Sc$_2$H$_2$ClBr$_3$ in P3m1 was studied in rev-vdW-DF2, where its energy of formation equals -1.6 eV/atom.
BaZn$_2$O$_3$ (barium zinc oxide) in Immm was studied in PBEsol, where its lowest optical phonon at the zone centre (negative if imaginary) equals 86.75 cm⁻¹, its mean electronic relative permittivity equals 4.887 and its long-wavelength refractive index (mean over directions) equals 2.211.
the Zr-Cd compound ZrCd$_2$ in I4$_1$/amd was studied in r2SCAN, where its density equals 8.197 g/cm³, its mean distance to the nearest neighbour equals 3.089 Å, its lattice constant a equals 4.372 Å, its lattice constant c equals 26.80 Å and its mean distance from the Cd site to its 12 nearest neighbours equals 3.115 Å.
Within r2SCAN, V$_2$MoCrN$_4$ (vanadium molybdenum chromium nitride) in P-6m2 is found to have a volume of 9 Å³/atom.